DFT results

| compound | space group | system | functional | remark | result |
|---|---|---|---|---|---|
| HfZrO4 | Pban | - | MS2 | doubtful | direction-averaged hole mass mh (harmonic mean) 1.224 m_e |
| AlAs₅GaIn₃ | R3m | - | DFT (r2SCAN) | - | direction-averaged hole mass mh (harmonic mean) 0.080 m_e |
| AsLi₆NbO₈ | P2 | +3% uniaxial deformation along [010], cell otherwise fixed | vdW-DF-C09 | doubtful | direction-averaged hole mass mh (harmonic mean) 1.879 m_e |
| Al₂GaIn₄P₇ | R3m | +3% uniaxial deformation along [112̄0], cell otherwise fixed | DFT-PBE | - | direction-averaged hole mass mh (harmonic mean) 0.175 m_e; strain-induced change in total energy 7.692 meV/atom; σ_uniaxial (tensile > 0) 3.386 GPa |
| LuO₆Sc₂Y | P4/mmm | - | DFT-PBE | doubtful | direction-averaged hole mass mh (harmonic mean) 0.649 m_e |
| Ga5AlAs6 | Cm | -1% biaxial strain in the (001) plane | DFT (r2SCAN) | - | direction-averaged hole mass mh (harmonic mean) 0.180 m_e; strain-induced change in total energy 2.227 meV/atom; average in-plane stress (tensile positive) -1.507 GPa |
| In2GaAlS6 | P-6m2 | at 1 GPa | DFT-PBEsol | - | direction-averaged hole mass mh (harmonic mean) 0.791 m_e |
| LiNaNb₂O₆ | R3 | under biaxial strain of +1.6% in the (112̄0) plane | DFT-PBE | doubtful | direction-averaged hole mass mh (harmonic mean) 2.835 m_e |
| ScGaO3 | R32 | - | revPBE | doubtful | direction-averaged hole mass mh (harmonic mean) 1.440 m_e |
| Mo₃Te₈W | Imm2 | under biaxial strain of +1% in the (010) plane | DFT-PBE | - | direction-averaged hole mass mh (harmonic mean) 1.317 m_e |
| AlIn₃N₆Y₂ | Cm | - | mBJ | - | direction-averaged hole mass mh (harmonic mean) 0.802 m_e |
| NaAsF6 | Fm-3m | - | DFT-PBEsol | doubtful | direction-averaged hole mass mh (harmonic mean) 5.846 m_e |
| BrF₃ | Cmc2₁ | - | r2SCAN+rVV10 | doubtful: it relaxed to a cell whose proportions differ from the given one's by over 8% | direction-averaged hole mass mh (harmonic mean) 1.696 m_e |
| Cd₂Mg₂SSeTe₂ | Pmm2 | under biaxial strain of -1% in the (001) plane | DFT-PBEsol | doubtful | direction-averaged hole mass mh (harmonic mean) 0.292 m_e |
| GeN₂OSi | Cc | (100) biaxial strain, ε∥ = +1.5%, ε⊥ = 0 | DFT (LDA) | doubtful | direction-averaged hole mass mh (harmonic mean) 3.719 m_e |
| CdS₅Zn₄ | R3m | +1.5% [0001] uniaxial strain | DFT-PBEsol | - | direction-averaged hole mass mh (harmonic mean) 0.510 m_e; strain-induced change in total energy 1.498 meV/atom; σ_uniaxial (tensile > 0) 1.720 GPa |
| Mn₂O₈SSe | Amm2 | under biaxial strain of +2% in the (001) plane | DFT (r2SCAN) | - | direction-averaged hole mass mh (harmonic mean) 1.229 m_e; highest spin moment of any atom 4.583 μ_B; strain-induced change in total energy 3.764 meV/atom; average in-plane stress (tensile positive) 2.636 GPa |
| Au₂BiO₄Sc | P3̄m1 | - | DFT-PBEsol | - | direction-averaged hole mass mh (harmonic mean) 1.317 m_e |
| AlO₄Ta | C2/m | -2.25% [010] uniaxial strain | DFT-PBEsol | - | direction-averaged hole mass mh (harmonic mean) 2.590 m_e; strain-induced change in total energy 5.921 meV/atom; σ_uniaxial (tensile > 0) -6.932 GPa |
| CdHgSe₃Zn | Imm2 | - | PW91 | doubtful: the gap is so narrow that the bands may be inverted | direction-averaged hole mass mh (harmonic mean) 0.071 m_e |
| HILi₂O | Pnma | - | PBEsol+D3(BJ) | doubtful | direction-averaged hole mass mh (harmonic mean) 2.245 m_e |
| BrCu | - | freestanding sheet | rSCAN | doubtful | direction-averaged hole mass mh (harmonic mean) 1.515 m_e |
| O₄TiZr | Pmn2₁ | - | DFT-PBE | doubtful | direction-averaged hole mass mh (harmonic mean) 4.379 m_e |
| InBN2 | P3m1 | - | DFT-PBEsol | - | direction-averaged hole mass mh (harmonic mean) 0.388 m_e |